According to optB88-vdW//r2SCAN+rVV10, the reaction B2H6 → B2H5* + H* (opening one of the surface's Si-Si bonds) on Si(100)-(2×1), with one H on each dimer atom (1.18 nm² cell) (remark: r2SCAN+rVV10 missed its lab check on barriers; a lower path may exist) has an activation energy from the adsorbed state of 2.90 eV and an energy of the transition state with respect to the separated reactants of 2.63 eV. According to r2SCAN+rVV10, Ru_4 on monolayer h-BN (without surface reaction) (remark: this method missed its lab check) has an energy of the heaped or upright form less the flat-lying form of -0.40 eV.